compound; space group; method; calculated band gap [eV]; experiment
Al3SiCN3; Cmc21; DFT-r2SCAN; 4.0; -
AgCu2AsTe4; I-42m; DFT-r2SCAN; 0.0; -
HgBe4Te5; I-4, No. 82; DFT-r2SCAN; 2.1; -
Cu2Fe2Mo3O12; Pbcn, No. 60; r2SCAN+U; 1.7; -
RuIrZn6; P-3m1, No. 164; DFT-r2SCAN; 0.0; -
MnRh2Ga2Al2; P4mm; DFT-r2SCAN; 0.0; -
Zn2Ga4Se5S3; P21; G0W0 with spin-orbit coupling; 2.7; -
Ga2Al4CrV4SiO24; P1; DFT-HSE06; 2.6; -
Gd7LuSi6O24; R3, No. 146; DFT-HSE06; 6.5; -
Ti4SnSb3; P63/mmc, No. 194; DFT-r2SCAN; 0.0; -
Ag2SiS3; P21/c; DFT-HSE06; 2.5; -
RbLiBa2Th4CO3F12; Cmmm, No. 65; DFT-HSE06; 4.1; -
Y5Th2Sc2; Cmcm, No. 63; r2SCAN+rVV10; 0.0; -
Ni16Ge14BAs; Pm, No. 6; DFT-r2SCAN; 0.0; -
LiYMo6Se8; P1, No. 1; DFT-HSE06; 1.6; -
TlSbO4; P21/c, No. 14; DFT-r2SCAN; 0.7; -
Mn6Ga2B; I4/mmm; DFT-r2SCAN; 0.0; -
Ba2MgTe3; Pnma, No. 62; DFT-HSE06; 2.3; -
TiNF; Pmmn, No. 59; vdW-DF-cx; 0.7; -
Ag6HgAl6O13; R-3, No. 148; DFT-HSE06; 2.3; -
Zn2Be3Te5; C2, No. 5; DD-r2SCANH with spin-orbit coupling; 2.8; -
BaInI2F; P4/nmm, No. 129; optB86b-vdW; 2.2; -
WTeSe; P63mc, No. 186; DFT-HSE06; 1.4; -
MgGaAlO4; Imma; DFT-HSE06; 5.3; -
Tl2Ge5S6; P21/c, No. 14; DFT-HSE06; 1.1; -
Cd2Zn2PSeSBr; Pc; DFT-r2SCAN; 1.7; -
NaBiHf2O6; R3, No. 146; DFT-HSE06; 4.4; -
CaThN2; I41/amd, No. 141; DFT-r2SCAN; 1.3; -
K2Zn(N3)N; I4/m; r2SCAN+rVV10; 1.6; -
InN; P63mc, No. 186; DFT-HSE06; 0.5; InN (phase not stated): band gap = 0.7 eV (typical value)
PbTi2O6; C2/m; DFT-HSE06; 2.3; -
CsBaAu3; Pmmn, No. 59; DFT-r2SCAN; 0.0; -